Computed values

1. cyclic C(O)CCHCHCHCH adsorbed on the Ir(100) surface: rev-vdW-DF2 net QTAIM charge on the adsorbate -0.55 e, work function change upon adsorption at one adsorbate per 1.19 nm² -0.81 eV, maximum harmonic vibrational wavenumber of the adsorbate 3081 cm^-1
2. Al(CH2CHCH2)(N(CH3)2) on the Al-termination of NiAl(100): rev-vdW-DF2 net QTAIM charge on the adsorbate -1.35 e, work function change upon adsorption at one adsorbate per 1.0 nm² -0.37 eV, maximum harmonic vibrational wavenumber of the adsorbate 2995 cm^-1